DFT results

aqueous-phase Si–O bond scission in the SiO2 cluster model Si(OSiH3)2(OH)-OSiH3 by HO2⁻ without O–O cleavage in the anion, 3 further explicit waters, etchant at 1 mol/L, associative path
functional: ωB97M-V/SMD//B3LYP-D4
remark: this method missed its lab check; the change with temperature is unreliable
Gibbs energy barrier at 80 °C (largest rise from the reactants or any minimum reached first): 67.7 kJ/mol
log10 of the Eyring rate per bond in s⁻¹ (80 °C, 1 mol/L of etchant): 2.9